## orthorhombic BaZn2As2
strained cells' levels (r2SCAN, without spin-orbit coupling) results
deformation potential Ξ of the conduction band: 3.9 eV

## HgCd2Se3 [Cc, No. 9]
strained cells' levels (r2SCAN, without spin-orbit coupling) results
deformation potential Ξ of the conduction band: 4.2 eV

## Cd2ZnSe3 [Cmc21, No. 36], temperature: 900, bands: hse06, carriers: electrons, doping: 19
strained cells' levels (r2SCAN, without spin-orbit coupling) results
deformation potential Ξ of the conduction band: 4.9 eV

## HgTeSe2 [C2/m, No. 12]
strained cells' levels (r2SCAN, without spin-orbit coupling) results
deformation potential Ξ of the conduction band: 2.3 eV

## alpha-HfW2O8
strained cells' levels (r2SCAN, without spin-orbit coupling) results
deformation potential Ξ of the conduction band: 0.9 eV

## wurtz-stannite Cu2MgSiS4
strained cells' levels (r2SCAN, without spin-orbit coupling) results
deformation potential Ξ of the conduction band: 5.5 eV

## ordered Mg0.5Zn0.5Se [Pmn21, No. 31]
strained cells' levels (r2SCAN, without spin-orbit coupling) results
deformation potential Ξ of the conduction band: 4.5 eV

## Li2GeS3 [Cmc21, No. 36]
strained cells' levels (r2SCAN, without spin-orbit coupling) results
deformation potential Ξ of the conduction band: 2.0 eV